DFT results

When RuAlCl6 in R-3m (+1% uniaxial strain along [0001]) is calculated with r2SCAN+rVV10 (remark: not the ground state), the average lateral strain is -0.224 %.
We ran DFT-PBEsol on tetragonal VNbF₆ in I4/mmm, No. 139 (+1% [110] uniaxial strain) and found that its average lateral strain is -0.063 %.
When monoclinic VNbMgO₂F₈ in Cm, No. 8 (+1.2% [100] uniaxial strain) is calculated with r2SCAN+D3(BJ), the average lateral strain is -0.311 %.
When 2H-InAs (+2% [112̄0] uniaxial strain) is calculated with DFT (r2SCAN), the average lateral strain is -0.546 %.
When trigonal TiHfSe₂Te₂ in P3̄m1, No. 164 (+1% [112̄0] uniaxial strain) is calculated with r2SCAN+D3(BJ), the average lateral strain is -0.202 %.
When tetragonal SiS₂ (-1.5% [001] uniaxial strain) is calculated with DFT (r2SCAN), the average lateral strain is 0.786 %.
When CuO in P42/mmc (-2.4% uniaxial strain along [001]) is calculated with DFT (r2SCAN), the average lateral strain is 1.086 %.
We ran DFT (r2SCAN) on α-FeSi₂ (-1% [001] uniaxial strain) and found that its average lateral strain is 0.232 %.